aqueous HF with H3O⁺ cleaving the Si-O bond of Si(C(CH3)3)(OH)2-OSiH3 (low-k film or silane monolayer, cluster model), 3 further explicit waters, etchant at 1 mol/L, its parts already together, associative path
functional: PBE0-D3(BJ)/SMD//B3LYP-D4
remark: this method missed its lab check; in ωB97M-V/SMD it lies below a neighboring minimum, so is no barrier from that side
Gibbs energy ΔG of transition state 3 (hydrogen transfer step) with respect to infinitely separated reactants at 25 °C: 61.7 kJ/mol
relative Gibbs energy of TS4 (Si-O bond breaking, 25 °C, separated reactants set to zero): 59.2 kJ/mol